First-principles data

first transition state in the aqueous cleavage of the Ti-N bond of Ti(NH2)3-NHTi(NH2)3 (a cluster model of a nitrogen-rich nitride of Ti) by HF, 3 further explicit waters, etchant at 1 mol/L, a path on which the metal first binds the new group; at this point: Ti-F forms / ωB97M-V/SMD//B3LYP-D4 / Wiberg bond index of the forming Ti–F bond: 0.07